First-principles data

Ag1 Cu1 Ge4 Hf2 (#115) by r2SCAN => cell volume per atom 16.9 Å³/atom
CaHF (calcium fluoride hydride) (#26) by PBEsol => cell volume per atom 11.9 Å³/atom
ordered Cd0.25Hg0.25Zn0.5Se (#6) by PET-MAD-S 1.6 (machine-learned potential) => cell volume per atom 25.8 Å³/atom
MgSe (magnesium selenide) (#8) by MS1 => cell volume per atom 26.6 Å³/atom
Hf4 Ni2 Pd1 Pt1 Si4 (#6) by MACE-MPA-0 (machine-learned potential) => cell volume per atom 17.3 Å³/atom
Ag3 Cu4 (#69) by PBEsol => cell volume per atom 13.7 Å³/atom
ordered Ni2BiSbAs0.5P1.5 (#1) by PBEsol => cell volume per atom 17.3 Å³/atom
Ga1 Rh1 Zn2 (#194) by r2SCAN => cell volume per atom 15.1 Å³/atom
Ag1 Cu1 Mg1 (#129) by PET-MAD-S 1.6 (machine-learned potential) => cell volume per atom 15.8 Å³/atom
ordered Rb0.8K0.2F (#87) by SevenNet-0 (machine-learned potential) => cell volume per atom 22.9 Å³/atom
Mg1 Ni1 Sn2 (#65) by PBEsol => cell volume per atom 20.8 Å³/atom
Sn1 Sr2 Te3 (#15) by PBEsol => cell volume per atom 35.0 Å³/atom